## In5Ga3Se8 [P3m1], Zn substituting for In (site 5 of 5), 1 in 15
r2SCAN+D3(BJ) results
computed largest eigenvalue gap in the neighborhood of the Fermi level: 0.528 eV
computed gap between the highest occupied and lowest unoccupied levels: 0.000 eV

## MgZn3SeTe3 [Cm]
AM05 results
computed largest eigenvalue gap in the neighborhood of the Fermi level: 1.250 eV
computed gap between the highest occupied and lowest unoccupied levels: 1.250 eV

## chalcopyrite CuGaS2 [I-42d], Pt substituting for Ga, 1 in 8
DD-r2SCANH results
remark: doubtful: the run may have ended in a false, metastable or unconverged electronic or spin state
computed largest eigenvalue gap in the neighborhood of the Fermi level: 1.078 eV
computed gap between the highest occupied and lowest unoccupied levels: 0.000 eV
net spin magnetisation per cell: 1 Bohr magnetons
highest spin magnetic moment among all atomic sites: 0.389 Bohr magnetons
expt.: undoped CuGaS2 (chalcopyrite, I-42d): band gap = 2.43 eV (direct)

## Zn2TiO4 [P4322], Sc substituting for Ti, 1 in 4
DSH results
remark: doubtful: a hybrid seldom loses a moment, so this one has probably kept a false state from its start
computed largest eigenvalue gap in the neighborhood of the Fermi level: 4.003 eV
computed gap between the highest occupied and lowest unoccupied levels: 0.000 eV
net spin magnetisation per cell: 0.000 Bohr magnetons
highest spin magnetic moment among all atomic sites: 0.233 Bohr magnetons
expt.: undoped Zn2TiO4 (cubic inverse spinel, Fd-3m): optical gap = 3.56 eV (direct Tauc plot, phase assigned within multiphase powder, diffuse reflectance Tauc plot)